Calculated properties

We ran PBE+U on V2S3O9 (P1) and found that its volume is 14.8 Å³/atom. We ran B1WC on HfSSe (C2/m, no. 12) (at 1.5 GPa) and found that its computed band gap is 1.28 eV.